Simulation summary

Within MACE-MPA-0 (machine-learned potential), the (010) surface of orthorhombic CsKPt2O4 (Amm2) (7.6-Å-thick slab) is found to have a surface energy σ of 0.17 J/m². The (11-20) surface of Au5CuSn6 (P-31m) (11.2 Å film) was studied in MACE-MPA-0 (machine-learned potential), where its surface energy σ equals 0.50 J/m². The (10-10) surface of hexagonal La6ZnBi2 (P-62m) (15.0-Å-thick slab) was studied in HSE06 (remark: doubtful: it includes the strain energy of another functional's geometry), where its surface energy σ equals 0.72 J/m². Within EAM (force field), the (101) surface of tetragonal Fe3Pt2Ni (P4/mmm) (10.3-Å-thick slab) is found to have a surface energy σ of 2.54 J/m². The (11-20) surface of rhombohedral AgAl7 (R-3m) (7.2-Å-thick slab) was studied in r²SCAN+D3(BJ)-ATM, where its surface energy σ equals 1.21 J/m². Within HISS+SOC, the (100) surface of tetragonal LaRuCoB2 (I-4m2) (5.6-Å-thick slab) (remark: doubtful: it includes the strain energy of another functional's geometry) is found to have a surface energy σ of 2.50 J/m². Within HSE06, the (110) surface of tetragonal Au3Cu2Ge (P4/mmm) (6.6-Å-thick slab) (remark: doubtful: it includes the strain energy of another functional's geometry) is found to have a surface energy σ of 0.86 J/m². The (110) surface of tetragonal Ni3CuAl2 (P4/mmm) (4.1-Å-thick slab) was studied in r²SCAN+rVV10, where its surface energy σ equals 2.03 J/m².